PoGa2S4 in I4/m, +1.2% biaxial strain in the (001) plane by vdW-DF-cx → strain energy 0.732 meV/atom, average in-plane stress (tensile positive) 0.568 GPa